Computed values

When Zr substituting for Ca in CaLaAl2Si2 in P-3m1 (1 in 4) is calculated with OFR2, the near-Fermi-level density of states (DOS, window half-width ≈ 0.4 eV) is 0.370 states/eV per atom.
We ran r2SCAN on a neutral Hf-on-Y antisite (site 2 of 2) in Y2HfZrN4 in P2/m (32-atom cell) and found that its near-Fermi-level density of states (DOS, window half-width ≈ 0.4 eV) is 0.243 states/eV per atom.
When intermetallic Sc₄IrNiCu₂ in R3̄m is calculated with r²SCAN+SOC, the near-Fermi-level density of states (DOS, window half-width ≈ 0.4 eV) is 0.623 states/eV per atom.
When Zr3Ti3NiSb2 in P31m is calculated with r²SCAN+rVV10, the near-Fermi-level density of states (DOS, window half-width ≈ 0.4 eV) is 0.884 states/eV per atom.
We ran HSE12s on a neutral Pᵢ center in scandium nickel phosphide (ScNi₂P₂) in P3̄m1 (30-atom simulation cell) and found that its near-Fermi-level density of states (DOS, window half-width ≈ 0.4 eV) is 0.445 states/eV per atom.
When intermetallic La₃Pd in Pnma is calculated with rev-vdW-DF2, the near-Fermi-level density of states (DOS, window half-width ≈ 0.4 eV) is 1.186 states/eV per atom.
We ran HSE06 on a neutral V_Cl center in AgRb₂Br₃Cl in Amm2 (28-atom simulation cell) and found that its near-Fermi-level density of states (DOS, window half-width ≈ 0.4 eV) is 0.286 states/eV per atom.
When intermetallic ScPdNiGa in F4̄3m is calculated with TASK, the near-Fermi-level density of states (DOS, window half-width ≈ 0.4 eV) is 0.524 states/eV per atom.